[PBEsol on rescaled r2SCAN geometries] additional N atom in a-Ru37Ta37N26, in one cell, at the most stable site, with nearby atoms Ta 1.97, Ta 2.02, Ta 2.04, Ru 2.24, Ru 2.27 Å away, without zero-point energy (remark: not checked against measurements; a learned potential made the glass): energy change per atom on dissolving from N2 gas into the most stable site = -1.19 eV